{"compound": "AlV", "space_group": "P6̄m2", "system": "neutral aluminum-on-vanadium antisite defect (Al_V), 36-atom cell", "method": "PBEsol", "mean outward shift of the defect site's first shell of neighbours [Å]": 0.015, "largest shift of a host atom [Å]": 0.057}
{"compound": "ordered Ga₀.₅Al₀.₅P", "space_group": "I4̄2d", "system": "neutral gallium-on-aluminum antisite defect (Ga_Al), 32-atom cell", "method": "PBEsol", "mean outward shift of the defect site's first shell of neighbours [Å]": -0.004, "largest shift of a host atom [Å]": 0.005}
{"compound": "Hf2ZrMoPb2", "space_group": "C2/m", "system": "neutral Pb-on-Hf antisite, 36-atom cell", "method": "PBEsol", "mean outward shift of the defect site's first shell of neighbours [Å]": 0.064, "largest shift of a host atom [Å]": 0.121}
{"compound": "Al₂YLuO₆", "space_group": "Imm2", "system": "neutral lutetium-on-aluminum antisite defect (Lu_Al), 40-atom cell", "method": "PBE", "mean outward shift of the defect site's first shell of neighbours [Å]": 0.176, "largest shift of a host atom [Å]": 0.228}
{"compound": "SnInSr", "space_group": "P6₃/mmc", "system": "neutral tin vacancy (V_Sn), 36-atom cell", "method": "r²SCAN", "mean outward shift of the defect site's first shell of neighbours [Å]": -0.390, "largest shift of a host atom [Å]": 0.540}
{"compound": "TaNb2C3", "space_group": "Immm", "system": "neutral C vacancy (site 1 of 2), 30-atom cell", "method": "PBE", "mean outward shift of the defect site's first shell of neighbours [Å]": 0.089, "largest shift of a host atom [Å]": 0.107}
{"compound": "SnCuO₂", "space_group": "Pm", "system": "neutral tin vacancy (V_Sn) (site 3 of 3), 24-atom cell", "method": "LDA", "mean outward shift of the defect site's first shell of neighbours [Å]": 0.129, "largest shift of a host atom [Å]": 0.316}
{"compound": "Mg₂SiO₄", "space_group": "Fd3̄m", "system": "neutral magnesium vacancy (V_Mg), 28-atom cell", "method": "r²SCAN", "mean outward shift of the defect site's first shell of neighbours [Å]": 0.094, "largest shift of a host atom [Å]": 0.124}
{"compound": "ordered PdTe₀.₅Se₁.₅", "space_group": "P2₁", "system": "neutral palladium-on-tellurium antisite defect (Pd_Te), 24-atom cell", "method": "PBE", "mean outward shift of the defect site's first shell of neighbours [Å]": -0.291, "largest shift of a host atom [Å]": 0.937}
{"compound": "NbZrN₂", "space_group": "P6̄m2", "system": "neutral zirconium-on-niobium antisite defect (Zr_Nb), 36-atom cell", "method": "PBE", "mean outward shift of the defect site's first shell of neighbours [Å]": 0.043, "largest shift of a host atom [Å]": 0.045}
{"compound": "Al₂Ti₄CN", "space_group": "P3̄m1", "system": "neutral titanium vacancy (V_Ti) (next to 3 N), 32-atom cell", "method": "PBE", "mean outward shift of the defect site's first shell of neighbours [Å]": 0.086, "largest shift of a host atom [Å]": 0.086}
{"compound": "TaVSe₄", "space_group": "P6̄m2", "system": "neutral vanadium vacancy (Vac_V), 24-atom cell", "method": "PBE+D3(BJ)", "mean outward shift of the defect site's first shell of neighbours [Å]": -0.005, "largest shift of a host atom [Å]": 0.076}
{"compound": "ordered Hg₀.₅Zn₀.₅S₀.₇₅Se₀.₂₅", "space_group": "P3m1", "system": "neutral zinc-on-mercury antisite defect (Zn_Hg) (next to 1 S and 3 Se), 32-atom cell", "method": "r²SCAN", "mean outward shift of the defect site's first shell of neighbours [Å]": -0.168, "largest shift of a host atom [Å]": 0.275}
{"compound": "Al₂CuIr", "space_group": "Cmme", "system": "neutral copper vacancy (V_Cu), 32-atom cell", "method": "r²SCAN", "mean outward shift of the defect site's first shell of neighbours [Å]": -0.038, "largest shift of a host atom [Å]": 0.085}
{"compound": "β-MoSi₂", "space_group": "P6₂22", "system": "neutral molybdenum vacancy (V_Mo), 27-atom cell", "method": "r²SCAN", "mean outward shift of the defect site's first shell of neighbours [Å]": -0.051, "largest shift of a host atom [Å]": 0.113}
{"compound": "ordered Zr₀.₂₅Ti₀.₇₅N", "space_group": "Pm3̄m", "system": "neutral titanium vacancy (V_Ti), 32-atom cell", "method": "r²SCAN", "mean outward shift of the defect site's first shell of neighbours [Å]": 0.097, "largest shift of a host atom [Å]": 0.115}
{"compound": "TiBaO₃", "space_group": "C222₁", "system": "neutral titanium-on-barium antisite defect (Ti_Ba) (site 1 of 2), 30-atom cell", "method": "PBE", "mean outward shift of the defect site's first shell of neighbours [Å]": -0.085, "largest shift of a host atom [Å]": 1.110}
{"compound": "infinite-layer CuCaO₂", "system": "neutral calcium-on-copper antisite defect (Ca_Cu), 32-atom cell", "method": "PBE", "mean outward shift of the defect site's first shell of neighbours [Å]": 0.108, "largest shift of a host atom [Å]": 0.157}
{"compound": "In2AlAs3", "space_group": "I-4m2", "system": "neutral As-on-In antisite, 30-atom cell", "method": "PBE", "mean outward shift of the defect site's first shell of neighbours [Å]": -0.018, "largest shift of a host atom [Å]": 0.031}
{"compound": "W4Ge3Si5", "space_group": "Amm2", "system": "neutral Si-on-W antisite (next to 2 Ge and 8 Si), 24-atom cell", "method": "r²SCAN", "mean outward shift of the defect site's first shell of neighbours [Å]": 0.030, "largest shift of a host atom [Å]": 0.205}
{"compound": "ordered Mg₀.₇₅Zn₀.₂₅O", "space_group": "Pm3̄m", "system": "neutral zinc-on-magnesium antisite defect (Zn_Mg), 32-atom cell", "method": "PBE", "mean outward shift of the defect site's first shell of neighbours [Å]": 0.028, "largest shift of a host atom [Å]": 0.031}
{"compound": "ordered Si₀.₈₇₅Ge₀.₁₂₅", "space_group": "Cm", "system": "neutral silicon-on-germanium antisite defect (Si_Ge), 32-atom cell", "method": "r²SCAN", "mean outward shift of the defect site's first shell of neighbours [Å]": -0.030, "largest shift of a host atom [Å]": 0.038}
{"compound": "CdHgTe2", "space_group": "R3m", "system": "neutral Cd-on-Hg antisite, 28-atom cell", "method": "PBEsol", "mean outward shift of the defect site's first shell of neighbours [Å]": -0.006, "largest shift of a host atom [Å]": 0.007}
{"compound": "HfCeO₄", "space_group": "C2/c", "system": "neutral cerium-on-hafnium antisite defect (Ce_Hf), 24-atom cell", "method": "PBEsol", "mean outward shift of the defect site's first shell of neighbours [Å]": 0.127, "largest shift of a host atom [Å]": 0.259}
{"compound": "Al₄HfBa", "space_group": "R3m", "system": "neutral hafnium vacancy (V_Hf), under +1% of biaxial strain in the (111) plane, 24-atom cell", "method": "PBE", "mean outward shift of the defect site's first shell of neighbours [Å]": 0.047, "largest shift of a host atom [Å]": 0.377}
{"compound": "δ-MoN", "space_group": "P6₃mc", "system": "neutral molybdenum vacancy (V_Mo) (site 1 of 2), 32-atom cell", "method": "r²SCAN", "mean outward shift of the defect site's first shell of neighbours [Å]": 0.005, "largest shift of a host atom [Å]": 0.171}
{"compound": "CdSnSeTe", "space_group": "R3m", "system": "neutral tin-on-selenium antisite defect (Sn_Se), 28-atom cell", "method": "PBE", "mean outward shift of the defect site's first shell of neighbours [Å]": 0.048, "largest shift of a host atom [Å]": 0.158}
{"compound": "Sb4Se3Te3", "space_group": "P1", "system": "neutral Te-on-Sb antisite (site 3 of 4), 30-atom cell", "method": "PBE", "mean outward shift of the defect site's first shell of neighbours [Å]": 0.026, "largest shift of a host atom [Å]": 0.195}
{"compound": "InGaP2", "space_group": "P3m1", "system": "neutral P vacancy (next to 4 In), 32-atom cell", "method": "LDA", "mean outward shift of the defect site's first shell of neighbours [Å]": -0.269, "largest shift of a host atom [Å]": 0.282}
{"compound": "Nb₃WTa₂C₃N₃", "space_group": "P31m", "system": "neutral tantalum vacancy (V_Ta), 36-atom cell", "method": "PBEsol", "mean outward shift of the defect site's first shell of neighbours [Å]": 0.083, "largest shift of a host atom [Å]": 0.118}
{"compound": "PbAl₅Ba₅", "space_group": "P6̄m2", "system": "neutral barium vacancy (V_Ba) (14-fold site), 33-atom cell", "method": "PBE", "mean outward shift of the defect site's first shell of neighbours [Å]": -0.124, "largest shift of a host atom [Å]": 0.626}
{"compound": "ordered MgGe₀.₅Si₀.₅N₂", "space_group": "Pc", "system": "neutral nitrogen vacancy (V_N) (site 3 of 4), 32-atom cell", "method": "PBE", "mean outward shift of the defect site's first shell of neighbours [Å]": -0.033, "largest shift of a host atom [Å]": 0.126}